Calculated properties

## C dangling bond on a top-layer C_Si antisite back-bonded to three C atoms near the polar-face SiO2/4H-SiC interface (model 4), 0.9 Å into the 4H-SiC from interface 1, the Si face, (0001), of 4H-SiC against SiO2, total charge +1, reaction: C-H → bare C + H in a nearby bond
HSE results
remark: one path at one site in one model; the bonds that change differ from those named; more than one step, with one saddle converged; this method missed its lab check
reverse barrier: 0.17 eV

## bare Si(100)-p(2×2) surface with asymmetric dimers, one impact of a neutral 50 eV Ar atom, incident at 75° from the normal, on a line that passes 0.90 Å from Si at the top and 1.96 Å from Si 0.7 Å below the top, slab at 0 K
r²SCAN molecular dynamics results
remark: not checked against measurements; one trajectory, not a mean
final kinetic energy of the scattered Ar atom: 38.34 eV
fraction of incident energy retained by the reflected Ar: 76.7 %
Ar reflection angle (from the surface normal): 71 deg
angle through which the reflected Ar projectile is deflected from its original direction: 34 deg

## cyclo[C(CH2CH3)(O)CCCCH]* → CH3CH2C(C)(O)CHCC* on Ru(10-15)
optB88-vdW//rev-vdW-DF2 results
remark: not checked against measurements
ΔE_rxn (species adsorbed separately): -1.02 eV

## OSiO_ads → SiO_ads + O_ads step on the Ru/Si-terminated surface of CsCl-type RuSi(110)
harmonic transition-state theory on r²SCAN+rVV10//rev-vdW-DF2 results
remark: the same calculation in rev-vdW-DF2 missed its lab check on barriers; a pose that displaces a surface atom is lower
log10 k_b (s⁻¹ per site, unit coverages) at 300 °C: 8.4

## non-crystalline SiBCN with 8 atom % H (represented by Si28B24N54C8H10), one H2O molecule, at one cell's bottleneck, centred 2.17 Å from the nearest atom of the undisturbed glass, closest contact O to H 2.06 Å
transition-state theory on r²SCAN+rVV10 results
remark: not checked against measurements; the glass is a bond-switching model; may hold only below about 10^-3 Pa; for the intact gas, which may also react with the glass; what the saddle joins is unconfirmed; the barrier is only a lower bound for its path; uncertain by an order of magnitude or more; a real film may be far more permeable
log10(P in mol/m/s/Pa) for the given cell, dilute-gas regime, 25 °C: -21.8

## wet-chemical scission of the organosilicate low-k model compound Si(OSiH3)3–CH3 at its Si–C bond by two molecules of HF in aqueous medium, 3 further explicit waters, etchant at 1 mol/L, its parts already together, associative path
ωB97M-V/SMD//B3LYP-D4 results
remark: this method missed its lab check; the change with temperature is unreliable
ΔG‡(80 °C, largest rise from reactants or any earlier minimum): 189.4 kJ/mol
log10 of the per-bond transition state theory rate in s⁻¹ at 80 °C with 1 M preformed etchant complex: -15.1

## transition state of the gas-phase reaction Hf(CH3)2Cp2 + cyclo[NHSiH2NHSiH2] → Hf(NHSiH2NHSiH2(cyclo[CHCHCHCHCH]))(CH3)2Cp, singlet path; second reactant: a molecular model of a silazane ring of two Si; surface modeled: silicon nitride
ωB97X-D3(BJ) results
remark: another of the model's groups binds in the highest saddle, which may lie too low
imaginary-mode wavenumber (magnitude): 81 1/cm
r(Hf–Si) for the extra bond linking the two reactants: 2.95 Å
Mayer bond order of the additional Hf–Si bond between the two reactants: 0.24
r(Hf–H) for the extra bond linking the two reactants: 2.16 Å
Mayer bond order of the additional Hf–H bond between the two reactants: 0.23
r(C–Si) for the extra bond linking the two reactants: 2.44 Å

## hexagonal 2H-MoSe2 (P63/mmc) with Mo sites 4.17% occupied by Nb (6.7×10²⁰ dopants/cm³), bulk layered crystal, periodic array of neutral dopants, at the undoped r2SCAN+rVV10 lattice, no spin-orbit coupling
TASK on r²SCAN+rVV10 geometries results
remark: not checked against measurements; the sampled k-points may miss some valleys
Fermi energy below the valence band edge for jellium doping of the pure host to the same hole density: 0.304 eV

## alpha-quartz SiO2 in P3_221, F interstitial defect, charge +1, atom: Si with 4 O at 1.58 to 1.79 Å, 2.6 Å from the defect
HSE06 ΔSCF on r²SCAN geometries results
remark: such values missed their lab check; metastable, as the same atoms form a lower defect; a lower, rearranged state exists; the frozen core may make Si's shifts 10 to 20% too large
Si 2p core-electron binding energy shift (ΔCEBE) relative to the pristine lattice: 1.92 eV

## clean (0001) surface of cobalt, reaction [C6H5N]H* + Hf(NMe2)4 → [C6H5N]Hf(NMe2)3* + HNMe2 (Hf(NMe2)4 = tetrakis(dimethylamido)hafnium) at a full inhibitor layer of aniline (bound by aniline → C6H6N* + ½ H2; 2.0 per nm²), 1.47 nm² cell
r²SCAN+rVV10 results
remark: not checked against measurements
ΔE_rxn (separated reactants → adsorbed products): -0.56 eV

## HCl-mediated Ge–O cleavage of GeF3-OSiH3 in water (cluster model for the oxide of SiGe), 3 further explicit waters, etchant at 1 mol/L, its parts already together, associative path
r²SCAN-D4/SMD//B3LYP-D4 results
remark: this method missed its lab check; no saddle was found, so a constrained structure stands in for it; in ωB97M-V/SMD it lies below a neighboring minimum, so is no barrier from that side
relative Gibbs energy of TS1 (Ge-Cl formation, 25 °C, separated reactants taken as zero): 25.3 kJ/mol

## EI fragmentation AlCl2(PH3) + e⁻ → [PH3]⁺ + AlCl2 + 2e⁻ (gas phase)
B2GP-PLYP-D3(BJ)//ωB97X-D3(BJ) results
remark: not checked against measurements
reaction threshold energy from thermochemistry at 0 K: 10.24 eV

## RuSb in Pnma
GGA-PBEsol results
remark: not checked against measurements
a-axis Drude plasma energy squared: 8.24 eV²
bb component of the squared intraband plasma frequency, (ħω_p,bb)²: 20.9 eV²
(ħω_p,c)²: 11.4 eV²

## gaseous HfCl4(CO), name: carbonyltetrachlorohafnium
binary-encounter-Bethe (BEB) theory on Hartree-Fock orbitals with an ωB97M-V threshold results
remark: not checked against measurements; Hartree-Fock's electronic state may differ from DFT's
σ_ion (total, electron impact, 100 eV): 17.2 Å²
σ_ion (total, electron impact, 200 eV): 13.7 Å²
σ_ion (total, electron impact, 500 eV): 8.03 Å²
σ_ion (total, electron impact, 1000 eV): 4.87 Å²

## InGaZnO4 (amorphous, low density, 5.53 g/cm³), O atom (bonded to 1 In and 2 Ga; 2.89 Å from the defect) at an O vacancy holding one H (charge -1; as H on metal; the missing O was bonded to 1 In, 1 Ga and 1 Zn; nearest metals Ga at 1.8 Å, Zn at 1.9 Å, In at 2.6 Å, Ga at 2.8 Å and Ga at 3.4 Å)
LAK on r²SCAN geometries results
remark: such values missed their lab check; a learned potential made the glass; metals trap two of the electrons, and in HSE06 such forms are almost never as stable as charge +1
nuclear quadrupole coupling constant C_Q of ¹⁷O: 5.63 MHz

## reaction Mo(C6H6)2(g) + 2 SiH3CH3(g) → MoSi2(s) + 2 C6H6(g) + C2H2(g) + 5 H2(g)
ωB97M(2) with measured sublimation enthalpies and rev-vdW-DF2's formation energy of the solid results
remark: the same calculation in ωB97M-V missed its lab check
Δ_rH(298 K): 0.62 eV

## amorphous Si3N4 with 4.3 NH2 and 4.3 NH per nm², carrying the product of Mo(cht)(CO)3 → Mo(cht)(CO)2* + CO, reaction Mo(cht)(CO)2* + H2 → Mo(cht)(CO)2(H2) (which leaves the surface), 1.16 nm² cell
ωB97M-V//r²SCAN+rVV10 results
remark: not checked against measurements; its edge-sharing tetrahedra may be unusually reactive; one patch of a glass that a learned potential made; the slab has a lower form
ΔE_rxn (separated reactants → adsorbed products): 0.42 eV
reaction energy to the fully separated products, referenced to the separated reactants: 1.11 eV
desorption energy of the gaseous by-product: 0.69 eV

## reaction [Zn(OH)3(H2O)]⁻(aq) ⇌ [Zn(OH)4]²⁻(aq) + H⁺(aq)
PBE0-D3(BJ)/SMD//B3LYP-D4 with 12 explicit outer waters results
remark: the same calculation in ωB97M-V/SMD missed its lab check; the method's mean absolute error on like measurements is 2.2 log units
pKa (25 °C): 11.1

## single copper adatom on W(110) whose surface layer is a quarter Mg
RPBE results
remark: the same calculation in r2SCAN+rVV10 missed its lab check on metal adatoms; the added element's arrangement is assumed
adsorption energy relative to the free atom (negative = bound): -3.264 eV

## Al atom inserted into amorphous GeO2, charge +3, Fermi level at mid-gap, mean over cells' lowest sites
HSE06 on r²SCAN geometries results
remark: not checked against measurements; a learned potential made the glass
solution energy relative to an isolated Al atom: -6.17 eV

## monoclinic (P21/c) Hf0.5Zr0.5O2 with Ce on 6.25% of the cation sites, clamped to the polar phase's (111) plane at -1% biaxial strain, in its own lowest orientation, one quasi-random Hf15Zr15Ce2O64 cell
r²SCAN+rVV10 results
remark: the monoclinic phase is strongly distorted
CN_eff(O): 3.2
average bond length l_av of O: 2.131 Å

## the gas-phase dissociative ionization e⁻ + SiFI → SiF⁺ + I + 2 e⁻
r²SCAN-D4//ωB97X-D3(BJ) results
remark: not checked against measurements
reaction threshold energy from thermochemistry at 0 K: 10.70 eV

## gas-phase oxidative addition Rh(hfac)(CO)2 + H2 → RhH2(hfac)(CO)2, hfac: hexafluoroacetylacetonate
ωB97X-D3(BJ) results
entropy of the singlet transition state relative to the separated reactants at 298 K and 1 bar: -105.2 J/(mol K)
ZPE correction to the singlet barrier height measured from the isolated reactants: 9.9 kJ/mol

## intermediate minimum on the potential energy surface for the gas-phase oxidative addition RhCl(CO)2 + H2 → RhH2Cl(CO)2, singlet, with both the old and the new bonds
ωB97X-D3(BJ) results
entropy relative to the separated reactants at 298 K and 1 bar: -111.0 J/(mol K)
sum of Hirshfeld charges on the atoms of the first reactant: -0.10 e